Computed values

r2SCAN predicts that MoPt5Si [P4/mmm] has a modulus of rigidity (G) of 88 GPa and an elastic modulus (E) of 235 GPa.

r2SCAN gives LiYMgB2N4 [P2/m] a modulus of rigidity (G) of 37 GPa and an elastic modulus (E) of 100 GPa.